Task: estimate the GFN1-xTB (tight binding) result for Nb1 S3 Se1 W1 in #156 (ε_biax = -1.2% in the (0001) plane) (remark: doubtful: the average over energy may be far from the value at the Fermi level itself, and can even change the other way).
Answer: near-Fermi-level density of states (DOS, window half-width ≈ 0.2 eV) 0.757 states/eV per atom

Q: What does AM05 give for PtNi3Si4 in Pm?
A: The calculated energy band gap is 0.00 eV.

Task: estimate the DFT (PBE) result for Cu2InAlO4 in P-3m1 (-0.5% uniaxial strain along [0001]).
Answer: calculated E_g^dir 1.248 eV

Task: estimate the r2SCAN meta-GGA result for Ni in #227 (remark: doubtful).
Answer: compression modulus 188 GPa
As measured, Ni (fcc, Fm-3m) has a bulk modulus of 180 GPa.

Q: What does DFT (PBE) give for HgZnSeTe in R3m (+2.4% biaxial strain in the (0001) plane) (remark: without LO-TO splitting)?
A: The top zone-centre optical mode is 192 cm-1.

Q: What does PBE+U give for F1 Mn6 O11 in #38?
A: The V/N is 10.0 Å³ per atom.

Q: What does DFT (PBE) give for Ge1 Pb2 Sn1 in #156?
A: The volumetric mass density is 7.105 g/cc and the mean nearest-neighbour distance is 2.809 Å.

Q: What does DFT (PBE) give for Al1 Ga1 P2 in #8 (-2.25% [010] uniaxial strain, lateral dimensions fixed)?
A: The strain-induced change in total energy is 5.447 meV atom⁻¹ and the uniaxial normal stress (compression negative) is -3.654 GPa.